Within r2SCAN+rVV10, the reaction AsH3(g) → AsH2* + H* (dissociative adsorption; AsH2 goes to the Ga atom and H to the P atom) at two bonded surface atoms (bare Ga and bare P) on clean GaAs(110) surface (1.35 nm² cell) is found to have an As-Ga bond length of the newly formed bond in the product of 2.54 angstrom and a H-P bond length of the newly formed bond in the product of 1.42 angstrom.